- Cl-transfer step from adsorbed SiH2Cl to the Ir(111) surface, SiH2Cl* → SiH2* + Cl*: harmonic transition-state theory on RPBE//rev-vdW-DF2 (remark: further bonds break past the saddle) 200 °C forward rate constant, log10(k/s⁻¹) 8.6, 300 °C forward rate constant, log10(k/s⁻¹) 9.4, 400 °C forward rate constant, log10(k/s⁻¹) 9.9, log10 k_b (s⁻¹ per site, unit coverages) at 300 °C 8.2
- the reaction Ru(dmbd)(CO)2* → Ru(CO)2* + dmbd* on Ru(10-11), dmbd: 2,3-dimethylbutadiene: harmonic transition-state theory on r²SCAN+rVV10//rev-vdW-DF2 (remark: the same calculation in rev-vdW-DF2 missed its lab check on barriers; DFT didn't follow the whole path) 200 °C forward rate constant, log10(k/s⁻¹) 7.2, 300 °C forward rate constant, log10(k/s⁻¹) 8.1, 400 °C forward rate constant, log10(k/s⁻¹) 8.7, log10 k_b (s⁻¹ per site, unit coverages) at 300 °C 2.6
- the reaction MoHF5* + H* → MoF5* + H2* on Mo(110): harmonic transition-state theory on rev-vdW-DF2 (remark: this method missed its lab check on barriers; only an estimate, as no saddle converged) log10 of the site-normalized forward rate constant in s⁻¹ at unit coverages, 200 °C 2.7, log10 of the site-normalized forward rate constant in s⁻¹ at unit coverages, 300 °C 4.9, log10 of the site-normalized forward rate constant in s⁻¹ at unit coverages, 400 °C 6.4, log10 k_b (s⁻¹ per site, unit coverages) at 300 °C 5.4
- ALD surface step NH3* + F* → NH2* + HF* on the Al-terminated γ-TiAl(110) slab: harmonic transition-state theory on r²SCAN+rVV10//rev-vdW-DF2 (remark: the same calculation in rev-vdW-DF2 missed its lab check on barriers; a lower minimum lies just before the saddle; the slab's lower magnetic state isn't used) log10 of the site-normalized forward rate constant in s⁻¹ at unit coverages, 200 °C -4.6, log10 of the site-normalized forward rate constant in s⁻¹ at unit coverages, 300 °C -1.6, log10 of the site-normalized forward rate constant in s⁻¹ at unit coverages, 400 °C 0.5
- decomposition of surface-bound CH3CC to surface-bound CH3 and C2 on aluminum-terminated RuAl(100): harmonic transition-state theory on r²SCAN+rVV10//rev-vdW-DF2 (remark: the same calculation in rev-vdW-DF2 missed its lab check on barriers) 200 °C forward rate constant, log10(k/s⁻¹) 1.8, 300 °C forward rate constant, log10(k/s⁻¹) 3.8, 400 °C forward rate constant, log10(k/s⁻¹) 5.1, log10 k_b (s⁻¹ per site, unit coverages) at 300 °C 3.6
- the reaction AlH2F* → AlHF* + H* on Al/Rh-terminated RhAl(110): harmonic transition-state theory on r²SCAN+rVV10//rev-vdW-DF2 (remark: the same calculation in rev-vdW-DF2 missed its lab check on barriers) 200 °C forward rate constant, log10(k/s⁻¹) 12.8, 300 °C forward rate constant, log10(k/s⁻¹) 12.9, 400 °C forward rate constant, log10(k/s⁻¹) 12.9, log10 γ at 300 °C, γ = reaction probability per gas-surface collision 0.0
- reaction dmap* → CH3N(CH2)CH2CH(CH3)O* + H* on Ni-terminated δ-Ni2Si(100) (axes b < a < c), dmap: 1-dimethylamino-2-propoxide: harmonic transition-state theory on r²SCAN+rVV10//rev-vdW-DF2 (remark: the same calculation in rev-vdW-DF2 missed its lab check on barriers) 200 °C forward rate constant, log10(k/s⁻¹) 3.7, 300 °C forward rate constant, log10(k/s⁻¹) 5.3, 400 °C forward rate constant, log10(k/s⁻¹) 6.5, log10 k_b (s⁻¹ per site, unit coverages) at 300 °C 7.3
- C6* (ring) → C6* (chain) on CoSi2(111) (Si-terminated), chain-C6: a chain of bare carbon atoms, ring-C6: a ring of bare carbon atoms: harmonic transition-state theory on r²SCAN+rVV10//rev-vdW-DF2 (remark: the same calculation in rev-vdW-DF2 missed its lab check on barriers) 200 °C forward rate constant, log10(k/s⁻¹) 8.0, 300 °C forward rate constant, log10(k/s⁻¹) 8.9, 400 °C forward rate constant, log10(k/s⁻¹) 9.6
- cyclo[CH(SiI)CHCHCHCH]* decomposition to adsorbed cyclopentadienyl and SiI* over Si-terminated tetragonal MoSi2(112): harmonic transition-state theory on rev-vdW-DF2 (remark: this method missed its lab check on barriers) 200 °C forward rate constant, log10(k/s⁻¹) 4.7, 300 °C forward rate constant, log10(k/s⁻¹) 6.1, 400 °C forward rate constant, log10(k/s⁻¹) 7.2
- conversion of adsorbed BH3 and adsorbed chlorine into adsorbed BH2 and adsorbed HCl on Rh(111): harmonic transition-state theory on rev-vdW-DF2 (remark: this method missed its lab check on barriers; probably too high; only an estimate, as no saddle converged) log10 of the site-normalized forward rate constant in s⁻¹ at unit coverages, 200 °C -1.0, log10 of the site-normalized forward rate constant in s⁻¹ at unit coverages, 300 °C 2.0, log10 of the site-normalized forward rate constant in s⁻¹ at unit coverages, 400 °C 4.1, log10 k_b (s⁻¹ per site, unit coverages) at 300 °C 11.5
- splitting of CHCHO* into co-products HCO* and CH* on the (111) face of nickel: harmonic transition-state theory on optB88-vdW//rev-vdW-DF2 (remark: the same calculation in rev-vdW-DF2 missed its lab check on barriers) 200 °C forward rate constant, log10(k/s⁻¹) 4.3, 300 °C forward rate constant, log10(k/s⁻¹) 5.8, 400 °C forward rate constant, log10(k/s⁻¹) 6.8, log10 k_b (s⁻¹ per site, unit coverages) at 300 °C 6.3
- cyclo[C(CH2CH3)(SiCl3)CHCHCHCH]* → cyclo[C(CH2CH3)(SiCl2)CHCHCHCH]* + Cl* on Si-terminated IrSi(011) (b < a < c): harmonic transition-state theory on r²SCAN+rVV10//rev-vdW-DF2 (remark: the same calculation in rev-vdW-DF2 missed its lab check on barriers) 200 °C forward rate constant, log10(k/s⁻¹) -9.0, 300 °C forward rate constant, log10(k/s⁻¹) -5.1, 400 °C forward rate constant, log10(k/s⁻¹) -2.4, log10 k_b (s⁻¹ per site, unit coverages) at 300 °C -22.4, log10 γ at 300 °C, γ = reaction probability per gas-surface collision -5.9
- formation of adsorbed cyclopentadiene and H* from cyclo[CH2CH2CHCHCH]* on Cu(111): harmonic transition-state theory on rev-vdW-DF2 (remark: this method missed its lab check on barriers) 200 °C forward rate constant, log10(k/s⁻¹) 8.2, 300 °C forward rate constant, log10(k/s⁻¹) 9.1, 400 °C forward rate constant, log10(k/s⁻¹) 9.7, log10 k_b (s⁻¹ per site, unit coverages) at 300 °C 8.9
- the reaction CCHCHCHC* → CHCHCHC* + C* on Si/Ti-terminated C54-TiSi2(131) (axes a < b < c): harmonic transition-state theory on RPBE//rev-vdW-DF2 200 °C forward rate constant, log10(k/s⁻¹) -6.2, 300 °C forward rate constant, log10(k/s⁻¹) -2.8, 400 °C forward rate constant, log10(k/s⁻¹) -0.4
- dissociation of adsorbed AlHCl into AlH* and Cl* on Al-terminated θ-CuAl2(001): harmonic transition-state theory on optB88-vdW//rev-vdW-DF2 (remark: the same calculation in rev-vdW-DF2 missed its lab check on barriers) 200 °C forward rate constant, log10(k/s⁻¹) 7.6, 300 °C forward rate constant, log10(k/s⁻¹) 8.4, 400 °C forward rate constant, log10(k/s⁻¹) 9.0, log10 k_b (s⁻¹ per site, unit coverages) at 300 °C 8.9
- reaction H2O* + O* → 2 OH* on Ru/Si-terminated CsCl-type RuSi(110): harmonic transition-state theory on RPBE//rev-vdW-DF2 log10 of the site-normalized forward rate constant in s⁻¹ at unit coverages, 200 °C 8.7, log10 of the site-normalized forward rate constant in s⁻¹ at unit coverages, 300 °C 9.1, log10 of the site-normalized forward rate constant in s⁻¹ at unit coverages, 400 °C 9.4, log10 k_b (s⁻¹ per site, unit coverages) at 300 °C 4.7